Calculated properties

## PtNiSi2 (Pmn21), Pd_Ni, site fraction 1/8
PBE results
density of states within about 0.4 eV of the Fermi level: 0.298 states/eV per atom

## Pt3Se4S2 (R3), neutral S-on-Se antisite (site 1 of 2), 36-atom cell
r2SCAN+rVV10 results
density of states within about 0.4 eV of the Fermi level: 0.171 states/eV per atom

## cadmium germanium nitride (CdGeN2) (P3m1), C_N (next to 1 Ge), 25% C substitution
PBE results
density of states within about 0.4 eV of the Fermi level: 0.222 states/eV per atom

## HfZrN (Pmn21), Ta_Zr, site fraction 1/8
r2SCAN results
density of states within about 0.4 eV of the Fermi level: 0.396 states/eV per atom

## Hf2Zr2CN3 (R-3m), neutral N vacancy (next to 6 Zr), 32-atom cell
PBEsol results
density of states within about 0.4 eV of the Fermi level: 0.275 states/eV per atom

## TlTi5Se8 (C2/m)
PBE results
density of states within about 0.4 eV of the Fermi level: 0.720 states/eV per atom

## Li2MgPb (Fm-3m), neutral V_Mg, 32-atom supercell
r2SCAN results
remark: doubtful
density of states within about 0.4 eV of the Fermi level: 0.229 states/eV per atom

## TaRhCo2 (P4/mmm)
PBEsol results
density of states within about 0.4 eV of the Fermi level: 0.944 states/eV per atom

## In4CN3 (Pm-3m), O substituting for C, 1 in 4
PBEsol results
remark: doubtful
density of states within about 0.4 eV of the Fermi level: 0.249 states/eV per atom

## NbW2S6, Cl_S (next to 1 Nb and 2 W) in a sheet, site fraction 1/30
r2SCAN results
density of states within about 0.4 eV of the Fermi level: 0.271 states/eV per atom

## Ti2MoWSi8 (C222)
optB88-vdW results
density of states within about 0.4 eV of the Fermi level: 0.360 states/eV per atom
energy of mixing from TiWSi4 and TiMoSi4 in the F222 structure: -0.166 meV/atom

## In2GaS4 (P3m1), neutral V_In (4-fold site), 28-atom supercell
LDA results
remark: doubtful
density of states within about 0.4 eV of the Fermi level: 0.118 states/eV per atom

## TaMoS2Se2 (P-6m2), (0001) biaxial strain ε∥ = -3%, ordered-cell indexing
PBE+D3(BJ) results
remark: doubtful
density of states within about 0.4 eV of the Fermi level: 0.436 states/eV per atom

## Ta4VC5 (R-3m), P_C (site 1 of 3), 20% P substitution
PBEsol results
density of states within about 0.4 eV of the Fermi level: 0.536 states/eV per atom

## ordered W0.5Mo0.5N (P3m1), neutral V_N (site 3 of 4), 32-atom supercell
PBEsol results
density of states within about 0.4 eV of the Fermi level: 0.371 states/eV per atom

## Si2CGe (P3m1), neutral Ge_C (site 2 of 2), 32-atom supercell
LDA results
density of states within about 0.4 eV of the Fermi level: 0.149 states/eV per atom

## Cu3Sn2Bi (P-3m1), As substituting for Sn (site 1 of 2), 8.33% As
PBEsol results
density of states within about 0.4 eV of the Fermi level: 0.403 states/eV per atom

## TaNbCN (P3m1), B substituting for N, 1 in 9
PBEsol results
density of states within about 0.4 eV of the Fermi level: 0.557 states/eV per atom

## ordered Ta0.75Nb0.25C (Pm-3m)
optB88-vdW results
density of states within about 0.4 eV of the Fermi level: 0.335 states/eV per atom

## LaCuPt4 (Cmmm)
r2SCAN results
density of states within about 0.4 eV of the Fermi level: 0.561 states/eV per atom
energy of mixing from LaCu5 and LaPt5 in the P6/mmm structure: -87.64 meV/atom

## CuPt (P4/mmm)
r2SCAN+rVV10 results
remark: doubtful
density of states within about 0.4 eV of the Fermi level: 0.710 states/eV per atom

## Y3Sc2InP6 (P3m1)
PBEsol results
density of states within about 0.4 eV of the Fermi level: 0.174 states/eV per atom

## TaMoSe4 (P-6m2), Te_Se (next to 3 Ta), site fraction 1/16
optB86b-vdW results
remark: doubtful
density of states within about 0.4 eV of the Fermi level: 0.336 states/eV per atom

## TiNbCo4 (F-43m), Hf_Nb, site fraction 1/4
PBEsol results
density of states within about 0.4 eV of the Fermi level: 1.416 states/eV per atom
spin polarisation near the Fermi level: -5.40 %